First-principles data

With RPBE//rev-vdW-DF2, we obtain for the reaction CCHCHCHC* → CHCHC* + CHC* on Rh(211) precovered with 5.6 O per nm² (1.07 nm² cell) (remark: the layer rearranges into a higher form than its reference, and a lower one may exist; the search may have missed a lower arrangement of the layer) a transition-state energy relative to the adsorbed reactant of 1.67 eV, a reverse reaction barrier with respect to separately adsorbed products of 1.10 eV and a transition-state destabilisation relative to the clean surface, both energies referenced to the gas (positive = less stable) of 1.11 eV.

Calculations on cleavage of fluorine from surface-bound AlF2I, with AlFI and F both staying adsorbed, on NiAl(100) terminated by aluminum with optB88-vdW//rev-vdW-DF2 (remark: the same calculation in rev-vdW-DF2 missed its lab check) yield a transition-state energy relative to the adsorbed reactant of 0.51 eV and an apparent activation energy relative to the gas-phase reactant of -2.47 eV.

Calculations on CH3CCH* → CH3CC* + H* on Al/Cu-terminated θ-CuAl2(101) with optB88-vdW//rev-vdW-DF2 (remark: the same calculation in rev-vdW-DF2 missed its lab check) yield a transition-state energy relative to the adsorbed reactant of 1.74 eV and an apparent activation energy relative to the gas-phase reactant of -0.21 eV.

Calculations on SiF3CH3* → SiF2CH3* + F* on Pt(111) with rev-vdW-DF2 (remark: this method missed its lab check) yield a transition-state energy relative to the adsorbed reactant of 1.23 eV and an apparent activation energy relative to the gas-phase reactant of 0.92 eV.

With RPBE//rev-vdW-DF2, we obtain for the reaction Ta(cyclo[CCHCHCHCH])(CO)4* → Ta(CO)4* + cyclo[CCHCHCHCH]* on N-terminated ε-TaN(10-11) (remark: an adsorbate's ring lies on the surface, and has nearly left its metal) a transition-state energy relative to the adsorbed reactant of 0.51 eV.

Calculations on CH2N* dissociation to CH2* and N* on Mo/Si-terminated t-MoSi2(110) with optB88-vdW//rev-vdW-DF2 (remark: the same calculation in rev-vdW-DF2 missed its lab check) yield a transition-state energy relative to the adsorbed reactant of 1.31 eV.

Calculations on the reaction Ir(EtCp)(cod)* → Ir(cyclo[C(CHCH3)CHCHCHCH])(cod)* + H* on Ir(211) precovered with 7.7 CO per nm² (1.82 nm² cell, cod: 1,5-cyclooctadiene) with r2SCAN+rVV10//rev-vdW-DF2 (remark: the same calculation in rev-vdW-DF2 missed its lab check on clean surfaces' barriers) yield a transition-state energy relative to the adsorbed reactant of 0.53 eV.

With optB88-vdW//rev-vdW-DF2, we obtain for the acac* → CH3C(O)CC(CH3)O* + H* reaction on cobalt/silicon-terminated CoSi2(110) (acac: acetylacetonate) (remark: the same calculation in rev-vdW-DF2 missed its lab check) a transition-state energy relative to the adsorbed reactant of 0.67 eV.

Calculations on surface decomposition of MoO2(acac)2* to MoO(acac)2* + O* on Mo(110) bearing 11.4 Si adatoms per nm² (1.75 nm² cell, acac: acetylacetonate) with optB88-vdW//rev-vdW-DF2 (remark: the same calculation in rev-vdW-DF2 missed its lab check on clean surfaces' barriers; the surface itself rearranges; only an estimate, as no saddle converged) yield a transition-state energy relative to the adsorbed reactant of 1.28 eV and an apparent activation energy relative to the gas-phase reactant of -2.06 eV.

With r2SCAN+rVV10//rev-vdW-DF2, we obtain for the reaction Ru(cyclo[CH2CHCHCHCHCH])* → Ru* + cyclo[CH2CHCHCHCHCH]* on Ru(10-15) precovered with 11.8 O per nm² (1.35 nm² cell) (remark: the same calculation in rev-vdW-DF2 missed its lab check on clean surfaces' barriers; the layer rearranges into a higher form than its reference, and a lower one may exist; the barrier may be too high, as the path starts above the reactants' lowest state; the search may have missed a lower arrangement of the layer; a lower path may have been missed; only an estimate, as no saddle converged) a transition-state energy relative to the adsorbed reactant of 1.68 eV.

Calculations on the surface step SiI3CH3* → CH3* + SiI3* on silicon/titanium-terminated C54-TiSi2(131), cell axes a < b < c with RPBE//rev-vdW-DF2 (remark: an adsorbate has partly split; it probably has a faster way to split; only an estimate, as no saddle converged) yield a transition-state energy relative to the adsorbed reactant of 0.65 eV.

With rev-vdW-DF2, we obtain for the reaction MoP* → Mo* + P* on Mo/N-terminated β-Mo2N(001) (remark: this method missed its lab check) a transition-state energy relative to the adsorbed reactant of 0.56 eV.

With rev-vdW-DF2, we obtain for the reaction NiCp2* → Ni(cyclo[CCHCHCHCH])(Cp)* + H* on Ni/Si-terminated NiSi(111) precovered with 5.2 CH3 per nm² (1.54 nm² cell) (remark: this method missed its lab check on clean surfaces' barriers; the barrier may be too high, as the path starts above the reactants' lowest state; the layer rearranges into a higher form than its reference, and a lower one may exist) a transition-state energy relative to the adsorbed reactant of 1.34 eV, an apparent activation energy relative to the gas-phase reactant of 0.80 eV and a transition-state destabilisation relative to the clean surface, both energies referenced to the gas (positive = less stable) of 1.74 eV.

With r2SCAN+rVV10//rev-vdW-DF2, we obtain for the reaction Ni(EtCp)* → Ni* + (EtCp)* on Al-terminated Ni2Al3(10-11) (remark: the same calculation in rev-vdW-DF2 missed its lab check; the surface itself rearranges; DFT didn't follow the whole path) a transition-state energy relative to the adsorbed reactant of 2.17 eV.

Calculations on the reaction Al(N(CH3)2)3F* → Al(N(CH3)2)2F* + N(CH3)2* on Al/Ru-terminated RuAl(110) with RPBE//rev-vdW-DF2 yield a transition-state energy relative to the adsorbed reactant of 0.19 eV.

Calculations on Hf(NH)F2(a) → Hf(NH)F(a) + F(a) on HfN(100)-Hf/N with RPBE//rev-vdW-DF2 yield a transition-state energy relative to the adsorbed reactant of 1.09 eV.